TM gives SnSeS in Pc a direction-averaged hole mass m_h (harmonic mean) of 0.541 m_e.

AM05 gives CoNi4 in I4/m a magnetic moment of 0.83 μ_B/atom.

DFT (PBEsol) gives Nb8W in I4/mmm (remark: without LO-TO splitting) a highest-frequency Γ mode without LO–TO splitting of 205 cm^-1.

DFT (r2SCAN) predicts that a neutral O vacancy in gillardite (H6Cu3NiO6Cl2) (36-atom supercell) has an average nearest-neighbor outward relaxation at the defect site of -1.226 angstrom and a greatest distance moved by any host atom of 1.310 angstrom.

r2SCAN+SOC gives MgZrZn2 in P4/mmm an average DOS within approximately ±0.2 eV of the Fermi level of 0.481 states/eV per atom and a ⟨v_F⟩ of 5.455 10⁵ m/s.

r2SCAN+D3(BJ) predicts that Sc substituting for Ti (site 1 of 3) in Ti5Sn2 in C2/m (1 in 20) has an average DOS within approximately ±0.4 eV of the Fermi level of 0.973 states/eV per atom.

WC predicts that a Sn dopant on a Mg site in Mg2C3 in C2/m (substituted fraction x = 1/24) (remark: doubtful: it includes the strain energy of another functional's geometry) has a ΔE_sub of 2.96 eV.

DFT (r2SCAN) gives a neutral Mg vacancy in MgCdO2 in I-42d (32-atom cell, from the pure elements) a formation enthalpy of 9.17 eV.

DFT (PBEsol) predicts that an Au dopant on a Hg site (next to 4 Se) in Cs2Hg3Se4 in C2/m (substituted fraction x = 1/12) has a net spin magnetization integrated over the cell of 0.987 Bohr magnetons and a maximum local spin moment of 0.188 Bohr magnetons.

hybrid DFT (HSE06) gives the (0001) surface of Fe2Al in P-3m1 (5.1 Å film) (remark: doubtful: it includes the strain energy of another functional's geometry) a γ_surf of 2.57 J/m².

DFT (PBEsol) gives a neutral native Se interstitial in Rb2SeF4Br2 in I4/mmm (36-atom supercell) a calculated maximum gap around the Fermi energy of 1.896 eV and a calculated ε(lowest unoccupied) − ε(highest occupied) of 1.896 eV.

DFT (LDA) gives the (0 0 1) surface of WCr in Imma (d_slab = 8.5 Å) an average DOS within approximately ±0.2 eV of the Fermi level of 1.025 states/eV per atom.

MS1 predicts that a neutral native Ge interstitial in Ge10SiC in Cm (36-atom supercell) (remark: doubtful: the average over energy may be far from the value at the Fermi level itself, and can even change the other way) has an average DOS within approximately ±0.4 eV of the Fermi level of 0.053 states/eV per atom.

BLYP gives Cr substituting for Zr in ZrNi2Si2 in I4/mmm (1 in 5) (remark: doubtful: it includes the strain energy of another functional's geometry) a ΔE_sub of 2.82 eV.

HISS predicts that the (1 0 0) surface of Cu3InSe4 in I-42m (d_slab = 11.2 Å) has a calculated band-gap energy of 0.00 eV.

DFT (r2SCAN) predicts that ZrTi5NbBi in Amm2 has an average DOS within approximately ±0.4 eV of the Fermi level of 1.121 states/eV per atom, a shear modulus (VRH average) of 40.36 GPa, an E_VRH of 107.9 GPa, a polycrystalline Poisson's ratio ν (Hill average) of 0.336, a polycrystalline longitudinal sound velocity of 4.838 km s⁻¹ and a v_t (polycrystal) of 2.402 km s⁻¹.

HSE06+D3(BJ) gives a 2D sheet of Ta2BSe2 in R-3m (1L nanosheet) an average DOS within approximately ±0.2 eV of the Fermi level of 0.258 states/eV per atom.

DFT (LDA) gives an In dopant on a Ta site in rock-salt TaC in Fm-3m (substituted fraction x = 1/27) an average DOS within approximately ±0.4 eV of the Fermi level of 0.288 states/eV per atom.

MACE-MPA-0 (machine-learned potential) predicts that Sr3Al2O6 in I4/mmm has a shear modulus (VRH average) of 70.14 GPa, an E_VRH of 176.1 GPa, a single-crystal elastic constant C11 of 188.2 GPa, a single-crystal elastic constant C12 of 126.5 GPa, a single-crystal elastic constant C13 of 58.55 GPa and a single-crystal elastic constant C33 of 218.4 GPa.

HISS gives a slab model of the (110) surface of Ta2WCu (thickness ≈ 9 Å) a WF of 4.94 eV.

DFT (LDA) gives a N dopant on a C site in Mo4InGeC2 in P-6m2 (substituted fraction x = 1/8) an average DOS within approximately ±0.4 eV of the Fermi level of 0.601 states/eV per atom.

hybrid DFT (HSE06) gives the (11-20) surface of SrHSBr in P6_3mc (d_slab = 11.7 Å) a calculated band-gap energy of 4.74 eV.

DFT (PBEsol) gives a neutral U vacancy in USb in Fm-3m (32-atom cell, Sb-rich growth conditions) a formation enthalpy of 1.01 eV.

r2SCAN+SOC gives a neutral Pt-on-Ag antisite (next to 4 Ag and 8 Pt) in Pt5Ag3 in Cmmm (32-atom cell) an average DOS within approximately ±0.4 eV of the Fermi level of 0.824 states/eV per atom.

hybrid DFT (HSE06) predicts that the (0 1 0) surface of La3Bi7 in Cmmm (d_slab = 13.1 Å) has an average DOS within approximately ±0.2 eV of the Fermi level of 0.459 states/eV per atom.

DFT (PBEsol) predicts that a slab model of the (101) surface of TaRu3Ge2 (ca. 11 Å thick, in the ordered crystal's own setting, outermost Ru sites occupied by Ni) has an average DOS within approximately ±0.2 eV of the Fermi level of 0.583 states/eV per atom.

mTASK gives the (010) surface of GaAl2As3 in Pmn21 (12.1 Å film) an ionization potential (IP) of 5.40 eV.

EAM (force field) gives Ti4Ag7Au in I4mm a shear modulus (VRH average) of 30.70 GPa, an E_VRH of 83.58 GPa, a maximum phonon frequency at Γ (simulation cell) of 270.9 cm^-1, a polycrystalline Poisson's ratio ν (Hill average) of 0.361, a polycrystalline longitudinal sound velocity of 3.942 km s⁻¹ and a v_t (polycrystal) of 1.838 km s⁻¹.

SOGGA predicts that LaY5Bi6 in C2/m (remark: doubtful: it includes the strain energy of another functional's geometry) has an E_form of -0.94 eV per atom.

hybrid DFT (HSE06) predicts that the (0 1 0) surface of Pt2GeBi in Pbcm (d_slab = 10.9 Å) has an average DOS within approximately ±0.2 eV of the Fermi level of 0.401 states/eV per atom.

HSE12s predicts that VWIrRh5 in Amm2 has a volume of 13.4 Å³/atom.

MACE-MPA-0+D3(BJ) (machine-learned potential) predicts that SnWMoS6 in Cm has an E_form of -0.63 eV per atom.